Calculated properties

1. a-HfO₂ with an OH site density of 6.7 sites/nm², reaction HfCl4 → HfCl3* + Cl* at a full inhibitor layer of 1,3-dimethylimidazol-2-ylidene (bound by IMe + H* → C5H9N2*; 0.8 per nm²), 1.19 nm² surface unit cell, gas-phase pressure of 10 Pa: transition-state theory on optB88-vdW//r²SCAN+rVV10 (remark: not checked against measurements; from a constrained structure, not a true saddle; no saddle was found; one patch of a glass that a learned potential made; with estimated vibrations) log10 of the forward turnover frequency in s⁻¹ at 250 °C, neglecting the reverse reaction 4.1